{"compound": "Na2NbVS4", "space_group": "P-6m2", "system": "neutral vacant S site (3-fold site), 32-atom supercell, referenced to the pure elements", "method": "PET-OMat-S (machine-learned potential)", "remark": "doubtful: a label or description may not fit the structure that was computed", "formation enthalpy [eV]": 3.14}
{"compound": "Hf2TiRh2NiAl3", "space_group": "Amm2", "system": "substitutional Pb impurity at the Al site (10-fold site), substituted fraction x = 1/9", "method": "r²SCAN", "electronic DOS in a window of about ±0.4 eV centered on the Fermi energy [states/eV per atom]": 0.423}